Computed values

| Crystal | Symmetry | Case | Functional | Remark | Result |
|---|---|---|---|---|---|
| polar orthorhombic hafnium(IV) oxide | Pca2$_1$ | lutetium at the hafnium position, charge +1, spin 1, about C1 symmetry, nucleus: O with 2 Hf at 2.02 to 2.13 Å and 1 Lu at 2.39 Å, 2.96 Å from the atom with the most spin | r²SCAN on HSE06 geometries | a lower, rearranged state exists; the electron may be partly the host's own | ¹⁷O quadrupole coupling constant -6.13 MHz; spin-up minus spin-down electron count in the atom's Voronoi cell 0.385 electrons |
| m-zirconium(IV) oxide | - | defect pair of chlorine at the oxygen position and magnesium at the zirconium position, charge -2, spin 1/2, on the O site with 3 Zr at a mean 2.09 Å, about C1 symmetry, nucleus: Zr with 7 O at 2.04 to 2.30 Å, 5.63 Å from the atom with the most spin | DD-PBE0 on HSE06 geometries | hardly checked against measurements for such a metal; much of the isotropic part may be the PAW potential's error; the isotropic part is numerically unsure by about 3 MHz; the orbital term is left out, and may be large; the isotropic part lacks core polarization | ⁹¹Zr isotropic hyperfine coupling constant -6.36 MHz |
| Si(100)-(2×1) with two F atoms per dimer, one at each end | - | surface F atom (bonded to Si, and to Al of the adsorbate; level with the adsorbate-free surface's top heavy atom) beside intact adsorbed AlMe2(OiPr), adsorbate coverage of 0.85 per nm² | PBEsol ΔSCF on r²SCAN+rVV10 geometries | its lab check passed, but had no case like this; at best metastable, as a reacted form is lower | BE(F 1s) relative to E$_{vac}$ of the surface prior to adsorption (single-line experimental calibration) 693.03 eV |
| CoSi$_2$ film grown by thermal ALD from sequential Co$_2$(CO)$_8$ and SiH$_2$Cl$_2$ exposures, in that order, on Co/Si-terminated CoSi$_2$(110) | - | doses: 10 Pa for 2 s then 100 Pa for 10 s, with 5 s purges | a mean-field microkinetic model on r²SCAN+rVV10//rev-vdW-DF2 (worse than guessing on published processes) | this model missed its lab check; growth from the precursor alone may be false; the model has no sink for the precursor's carbon, so any that stays limits growth; some by-products' volatility is assumed; saturation is unsure, as dense layers rebuild the surface; unlimited, CVD-like growth from an endless supply of gas, with solid C favoured | net Co gain per ALD cycle at a substrate temperature of 400 °C 74 atoms/nm²; net Si gain per ALD cycle at a substrate temperature of 400 °C 150 atoms/nm² |